r2SCAN+rVV10 predicts that TaC10N2H10Cl4 (C2/m) has a magnetization M of 0.00 Bohr magnetons per atom.